Calculated properties

tetragonal W2Sr3N6 [I4/mmm], (103)-oriented surface, outermost layer Sr, subsurface 2 N by r2SCAN meta-GGA => electron work function 2.40 eV
orthorhombic Al3GaMn4 [Pmmm], (010)-oriented surface, outermost layer Mn2GaAl, subsurface Mn2Al2 by r2SCAN meta-GGA => electron work function 4.50 eV